* Zr₄MoZn₃ in Cmmm, orthorhombic: r2SCAN surface energy of the most stable facet and termination 1.62 J/m², work function of the most stable termination of the lowest-energy surface 3.47 eV
* CuZr₄Se₈ in F-43m, cubic: r2SCAN surface energy of the most stable facet and termination 0.40 J/m², work function of the most stable termination of the lowest-energy surface 4.70 eV
* SnSb4Se4 in P-3m1: r2SCAN+rVV10 surface energy of the most stable facet and termination 0.20 J/m², work function of the most stable termination of the lowest-energy surface 4.87 eV
* Sc₅Te₄ in I4/m, tetragonal: r2SCAN+rVV10 surface energy of the most stable facet and termination 0.50 J/m², work function of the most stable termination of the lowest-energy surface 3.33 eV
* Mg₂Pd₅Te in Pbam, orthorhombic: r2SCAN surface energy of the most stable facet and termination 0.38 J/m², work function of the most stable termination of the lowest-energy surface 4.57 eV
* Gd3Y3Fe23 in R3m: r2SCAN surface energy of the most stable facet and termination 1.40 J/m²
* CaLaSn2 in Amm2: r2SCAN surface energy of the most stable facet and termination 0.68 J/m², work function of the most stable termination of the lowest-energy surface 3.59 eV
* Ce₃GaN in Pm-3m, cubic: r2SCAN surface energy of the most stable facet and termination 0.70 J/m², work function of the most stable termination of the lowest-energy surface 2.36 eV
* Sc4HfN4 in R-3m: r2SCAN surface energy of the most stable facet and termination 1.61 J/m², work function of the most stable termination of the lowest-energy surface 4.52 eV
* Hf₁₀In₃Sb₃ in P-62m, hexagonal: r2SCAN+rVV10 surface energy of the most stable facet and termination 1.16 J/m², work function of the most stable termination of the lowest-energy surface 4.02 eV
* Sr₄Rh in Cmce, orthorhombic: r2SCAN surface energy of the most stable facet and termination 0.30 J/m², work function of the most stable termination of the lowest-energy surface 2.56 eV
* Ti₃AlC₂ in P6₃/mmc, hexagonal: r2SCAN surface energy of the most stable facet and termination 1.76 J/m², work function of the most stable termination of the lowest-energy surface 4.33 eV
* Hf₃Bi₂Sb in Cmcm, orthorhombic: r2SCAN+rVV10 surface energy of the most stable facet and termination 0.77 J/m², work function of the most stable termination of the lowest-energy surface 4.42 eV
* NiRu₂Al₃ in Cmmm, orthorhombic: r2SCAN surface energy of the most stable facet and termination 2.41 J/m²
* NaNb₆Te₈ in P-3, trigonal: r2SCAN+rVV10 surface energy of the most stable facet and termination 0.33 J/m², work function of the most stable termination of the lowest-energy surface 4.74 eV
* Y₂Pd₂Ge₃ in Cmcm, orthorhombic: r2SCAN surface energy of the most stable facet and termination 0.85 J/m², work function of the most stable termination of the lowest-energy surface 4.05 eV
* Fe₃GaSi₂ in P6/mmm, hexagonal: r2SCAN surface energy of the most stable facet and termination 1.37 J/m², work function of the most stable termination of the lowest-energy surface 4.78 eV
* Ca₂RhZn in P2₁/m, monoclinic: r2SCAN surface energy of the most stable facet and termination 0.47 J/m², work function of the most stable termination of the lowest-energy surface 2.52 eV
* Zr6N in P-31m: r2SCAN+rVV10 surface energy of the most stable facet and termination 1.88 J/m², work function of the most stable termination of the lowest-energy surface 3.17 eV
* MgHf2N3 in C2/m: r2SCAN surface energy of the most stable facet and termination 1.45 J/m², work function of the most stable termination of the lowest-energy surface 2.04 eV
* YZrBi in I4/mmm, tetragonal: PBEsol surface energy of the most stable facet and termination 0.64 J/m², work function of the most stable termination of the lowest-energy surface 4.05 eV
* Ti4AgIn in Cmmm: r2SCAN surface energy of the most stable facet and termination 1.01 J/m², work function of the most stable termination of the lowest-energy surface 3.53 eV
* Sc₅Se₂ in C2/c, monoclinic: r2SCAN surface energy of the most stable facet and termination 0.76 J/m², work function of the most stable termination of the lowest-energy surface 2.80 eV